Simulation summary

According to HISS, defect complex of an oxygen vacancy and an added hydrogen atom near the a-HfO2/a-SiO2 heterointerface (1.5 Å into the amorphous SiO2 from interface 1) (remark: one site in one model; the defect moves or rebonds away from this site; includes a wider rearrangement of the stack; the same calculation in HSE06 missed its lab check) has a transition level above valence band of amorphous HfO2 (+1/-1) of 4.76 eV.